DFT results

When a sheet of Mg2Ga2S5 (two layers, turned 180°, S over S) is calculated with HISS, the ionization potential is 6.47 eV.
When Cu3KCsRbP2 in R-3m (superlattice, 2/2 stacking) is calculated with HSE06 hybrid DFT, the hole mass (harmonic mean over directions) is 1.018 m_e.